| compound | case | method | remark | result |
|---|---|---|---|---|
| amorphous SiO₂ with 4.1 OH groups/nm² | C atom (in a molecule with no bond to the surface; bonded to H and 2 C; one of 5 alike) of intact adsorbed aniline, coverage = 0.69/nm2 | HSE06 ΔSCF on r2SCAN+rVV10 geometries | not checked against measurements; one small patch, and a learned potential made the glass; the surface is metastable, as it has a lower form | core-level C 1s binding-energy shift (relative to C bonded to H and 2 C in gaseous aniline, 1.39 and 1.39 Å from its heavy neighbours) -0.11 eV |
| hydroxylated (-111) face of monoclinic-phase HfO₂ bearing 2.3 terminal and 2.3 bridging OH groups per square nanometer | C atom (bonded to 3 H and C; one of 3 alike) of intact adsorbed AlEt3, coverage = 0.76/nm2 | HSE06 ΔSCF on r2SCAN+rVV10 geometries | not checked against measurements; a bond of the surface opens | core-level C 1s binding-energy shift (relative to C bonded to 3 H and C in gaseous AlEt3) -1.05 eV |
| SiO₂/4H-SiC (polar faces) | added C atom (bonded to 2 C at 1.38 to 1.45 Å and 1 Si at 1.86 Å; 2.4 Å into the 4H-SiC from the interface at the C face (000-1) of 4H-SiC) at interstitial C (charge 0; 2.4 Å into the 4H-SiC from the interface at the C face (000-1) of 4H-SiC) in a stack | HSE06 ΔSCF | atoms' shifts narrowly missed their lab check; one small model of the interface | core-level C 1s binding-energy shift (relative to the mean line inside the 4H-SiC without the defect) 1.17 eV |
| Ru(0001) slab with an ordered (2×2) overlayer of O adatoms in threefold hcp positions (¼ monolayer) | C atom (bonded to O and 2 C; one of 2 alike) of intact adsorbed acetylacetone (enol), coverage = 0.99/nm2 | PBEsol ΔSCF on r2SCAN+rVV10 geometries | not checked against measurements | core-level C 1s binding-energy shift (relative to C bonded to O and 2 C in gaseous Hacac, 1.25, 1.43 and 1.50 Å from its heavy neighbours, after adding the adsorbate-free surface's work function) -1.68 eV |
| clean Rh(111) | C atom (in CO; bonded to O, and to 3 Rh of the surface; one of 2 alike) of reacted dicobalt hexacarbonyl tert-butylacetylene (split into C10H10Co2O4 (on Rh) and 2 × CO (on Rh)), coverage = 1.01/nm2 | PBEsol ΔSCF on r2SCAN+rVV10 geometries | not checked against measurements; other products may be lower | core-level C 1s binding-energy shift (relative to C bonded to O and Co in gaseous CCTBA, after adding the adsorbate-free surface's work function) -2.48 eV |
| clean Ir(111) | C atom (bonded to H and 2 C, and to Ir of the surface; one of 4 alike) of intact adsorbed benzotriazole, coverage = 0.98/nm2 | RPBE ΔSCF on r2SCAN+rVV10 geometries | not checked against measurements | core-level C 1s binding-energy shift (relative to C bonded to H and 2 C in gaseous benzotriazole, 1.38 and 1.41 Å from its heavy neighbours, after adding the adsorbate-free surface's work function) -0.61 eV |
| amorphous InGaZnO₄ with 6.9 OH groups/nm² | C atom (bonded to 3 H and C; one of 3 alike) of intact adsorbed InEt3, coverage = 0.86/nm2 | HSE06 ΔSCF on r2SCAN+rVV10 geometries | not checked against measurements; one small patch, and a learned potential made the glass; the surface is metastable, as it has a lower form | core-level C 1s binding-energy shift (relative to C bonded to 3 H and C in gaseous InEt3) -1.00 eV |
| amorphous Al₂O₃ with 7.2 OH groups/nm² | C atom (bonded to 2 H, C and N; one of 2 alike) of intact adsorbed trimethyl(pyrrolidino)silane, coverage = 0.90/nm2 | HSE06 ΔSCF on r2SCAN+rVV10 geometries | not checked against measurements; one small patch, and a learned potential made the glass; the surface is metastable, as it has a lower form; a bond of the surface opens | core-level C 1s binding-energy shift (relative to C bonded to 2 H, N and C in gaseous SiMe3(NC4H8)) 0.14 eV |
| clean CoSi₂(111) with the surface stacking sequence Si/Co/Si | C atom (in C8H21N2Si; bonded to 2 H, N and C; one of 4 alike) of reacted SiH2(NEt2)2 (split into C8H21N2Si (on Co and Si) and H (on Co)), coverage = 0.91/nm2 | RPBE ΔSCF on r2SCAN+rVV10 geometries | not checked against measurements; other products may be lower | core-level C 1s binding-energy shift (relative to C bonded to 2 H, N and C in gaseous SiH2(NEt2)2, after adding the adsorbate-free surface's work function) -0.06 eV |
| (110) surface of molybdenum with a 2×1 superstructure of oxygen in threefold hollows at half-monolayer coverage | C atom (in C4H9S; bonded to 2 H and 2 C; one of 2 alike) of reacted BuSH (split into C4H9S (on Mo) and H (on Mo)), coverage = 0.89/nm2 | RPBE ΔSCF on r2SCAN+rVV10 geometries | not checked against measurements; other products may be lower; the hole is probably overscreened in this small cell | core-level C 1s binding-energy shift (relative to C bonded to 2 H and 2 C in gaseous BuSH, 1.52 and 1.53 Å from its heavy neighbours, after adding the adsorbate-free surface's work function) -0.98 eV |
| bare Cu(111) | C atom (in CO; bonded to O, and to 3 Cu of the surface) of reacted Fe(CO)5 (split into C4FeO4 (on Cu) and CO (on Cu)), coverage 1.14 per nm² | RPBE ΔSCF on r2SCAN+rVV10 geometries | not checked against measurements; other products may be lower | core-level C 1s binding-energy shift (relative to C bonded to O and Fe in gaseous Fe(CO)5, the mean over its unlike such atoms, after adding the adsorbate-free surface's work function) -3.45 eV |
| H-terminated Si(100)-(2×1) (one H per dimer atom) | C atom (in C3H7O; bonded to H, O and 2 C) of reacted acetone (turned into C3H7O (with H from the slab, on Si)), coverage = 0.85/nm2 | HSE06 ΔSCF on r2SCAN+rVV10 geometries | not checked against measurements; other products may be lower | core-level C 1s binding-energy shift (relative to C bonded to O and 2 C in gaseous acetone) -2.85 eV |
| NH₂/NH-terminated β-Si₃N₄(0001) with 6.0 NH₂ nm⁻² and 6.0 NH nm⁻² | C atom (in C3H12HfN3; bonded to 3 H and N) of the adsorbed product of the step N-Hf(NH2)(NEtMe)2* + NH3 → N-Hf(NH2)2(NEtMe)* + HNEtMe (earlier: Hf(NEtMe)4 binds at N-H and loses NEtMe as HNEtMe, then NH3 replaces the grafted group's NEtMe with NH2, releasing HNEtMe), coverage = 0.67/nm2 | r2SCAN ΔSCF on r2SCAN+rVV10 geometries | not checked against measurements; the product may have lower forms | core-level C 1s binding-energy shift (relative to C bonded to 3 H and N in gaseous Hf(NEtMe)4) -1.27 eV; initial-state part of the C 1s shift (relative to C bonded to 3 H and N in gaseous Hf(NEtMe)4) -0.57 eV; final-state (screening) part of the C 1s shift (relative to C bonded to 3 H and N in gaseous Hf(NEtMe)4) -0.70 eV |